Computed values

r2SCAN predicts that the (210) surface of TiW3 (Fm-3m) has a specific surface energy of 3.4 J/m2.
the study of doping limits (r2SCAN, against HSE06's band edges) predicts that Ac2O3 (P-3m1) has an n-type doping limit below the conduction band minimum of -0.17 eV and a Fermi-level limit for hole doping, measured upward from the top of the valence band of 0.96 eV.
r2SCAN predicts that AlSiCN (P3m1) has a magnetic moment of 0.0 μB/atom.
BEEF-vdW, on RPBE's structures gives V3AsO (010) (Cmcm) a BEEF-vdW hydrogen adsorption energy E_ads of -0.93 eV.
B3LYP gives AlIn7Zn8P8S8 (R3m) a volume per atom of 24 Å^3/atom.
r2SCAN+rVV10 gives the (103) surface of La4InSb2 (I-42d) a specific surface energy of 1.0 J/m2.
an optimally tuned hybrid with spin-orbit coupling predicts that the scandium molybdenum oxide ScMoO4 (P-1) has a calculated energy gap of 2.0 eV.
r2SCAN gives intermetallic Zr3CoGa3 (20-1) (C2/m) an Ead of F using r²SCAN of -2.204 eV.
r2SCAN predicts that Cd2Mg2Te3Se (P-4m2) has a modulus of rigidity (G) of 15 GPa and a Young's modulus of 39 GPa.
r2SCAN+rVV10 gives Sc3Sb2S (P-3m1) a bulk modulus B of 81 GPa.
r2SCANh predicts that AuCu15Si8Se16S8 (P1) has a magnetic moment of 0.0 μB/atom.
r2SCAN gives ordered Hf0.5Ti0.5N (P4/mmm) a mass per unit volume of 9.90 g/cm^3, an E_hull (compound itself excluded from the hull) of 46 meV per atom, an E_coh per atom of 7.07 eV atom⁻¹ and a DOS(EF) of 0.40 per eV per atom.
r2SCAN predicts that intermetallic HfNb3 (112) (Immm) has a specific surface energy of 2.0 J/m2.
r2SCAN predicts that the (100) surface plane of lutetium bismuth zirconium oxide Lu7Bi8ZrO32 (I222) has a work function φ of 5.3 eV.
r2SCAN predicts that an interstitial N atom (N_i) in platinum germanide Pt3Ge2 (Pnma) has a binding energy of a single interstitial N atom of -2.09 eV, a lattice volume expansion due to a single nitrogen interstitial of 10.9 Å3 and a Δμ_tot of the cell upon incorporation of a single N atom of 0.00 μ_B.
r2SCAN predicts that the strontium gallium germanide SrGaGe (P63/mmc) has an enthalpy of formation of -0.6 eV atom⁻¹.